DFT results

When cubic CaSiO3 perovskite in Pm-3m is calculated with r²SCANh, the theoretical smallest direct gap is 6.932 eV.